Compound, Space group, System, Theory, Result
CrB-type zirconium monosilicide, -, "+2.4% uniaxial deformation along [010], cell otherwise fixed", HSE06, DOS near EF (about ±0.2 eV) 0.218 states/eV per atom; Fermi velocity averaged over the Fermi surface 6.013 10⁵ m/s; energy relative to the unstrained structure 10.48 meV atom⁻¹; σ_uniaxial (tensile > 0) 7.720 GPa
HfTa2CN2, I4mm, -, optPBE-vdW, DOS near EF (about ±0.2 eV) 0.284 states/eV per atom
Pd2Zn3, R-3m, -, vdW-DF-C09, DOS near EF (about ±0.2 eV) 0.193 states/eV per atom
rocksalt zinc telluride, Fm-3m, -, r2SCAN+SOC, DOS near EF (about ±0.2 eV) 0.498 states/eV per atom
NiB2, P63/mmc, -, HSE06, DOS near EF (about ±0.2 eV) 0.306 states/eV per atom
Ag3TiAl4, P4/mmm, with the lattice vectors of Ag3CoAl4, HSE06, DOS near EF (about ±0.2 eV) 0.189 states/eV per atom
Mg2LaAs2, P-3m1, -, PBEsol, DOS near EF (about ±0.2 eV) 0.376 states/eV per atom; Hill-averaged shear modulus GH 38.89 GPa; Young's modulus (Voigt–Reuss–Hill average) 97.48 GPa; elastic modulus C11 112.2 GPa; elastic modulus C12 41.45 GPa; elastic modulus C13 45.15 GPa
YAu4Ag2, I4/mmm, -, SG4, DOS near EF (about ±0.2 eV) 0.553 states/eV per atom